Computed values

adsorbate-free W(110), surface W atom (bonded to 10 W, and to Mo of the adsorbate; 0.1 Å below the adsorbate-free surface's top heavy atom) beside intact adsorbed MoO2Cl2, coverage 0.88 × 10¹⁴ cm⁻² by r2SCAN on r2SCAN+rVV10 geometries (remark: partly dissociated, with a bond stretched by over 18%; at best metastable, as a reacted form is lower) → ground-state q_Bader(W) 0.03 e, net Bader charge of the core-ionized tungsten atom, core-hole charge included -0.57 e
tungstenite (tungsten disulfide) in P6_3/mmc, C_S-C_S pair, polytype 2H, measured unit-cell dimensions, charge q = -2 by DFT (r2SCAN) → average Bader charge of 3 W atoms 1.8 Å from the defect center 1.54 e, average Bader charge of 11 S atoms 3.5 Å from the defect center -0.73 e
Ru(0001), with a quarter layer of O in hcp hollows (2×2), W atom (bonded to 6 C, and to 3 Ru of the surface) of intact adsorbed W(CO)6, coverage 0.99 per nm² by r2SCAN on r2SCAN+rVV10 geometries (remark: at best metastable, as a reacted form is lower) → ground-state q_Bader(W) 1.58 e, net Bader charge of the core-ionized tungsten atom, core-hole charge included 1.24 e, number of electrons gained by the adsorbate on core-hole formation from Bader analysis, which overestimates the charge transfer 0.97